{"compound": "Hf2RuAl3", "space_group": "R-3m", "method": "r2SCAN", "width of the hyperbolic frequency range [eV]": 0.00, "mean imaginary part of the interband dielectric function from 800 to 2500 nm": 43}
{"compound": "BaMgPt2Ga2", "space_group": "P-3m1", "method": "r2SCAN", "barium 5p occupation number per atom": 6.0, "occupied Ba 5p band centre relative to E_F [eV]": -13.69, "platinum 5d occupation number per atom": 9.2, "occupied Pt 5d band centre relative to E_F [eV]": -3.37, "gallium 4s occupation number per atom": 1.5, "occupied Ga 4s band centre relative to E_F [eV]": -6.53}
{"compound": "K7O2BrCl2", "space_group": "I4/mmm", "method": "r2SCAN+rVV10", "conduction-band effective mass [mₑ]": 0.50}
{"compound": "ZrTa(PO4)3", "space_group": "R3c", "method": "r2SCAN", "conduction-band effective mass [mₑ]": 3.80}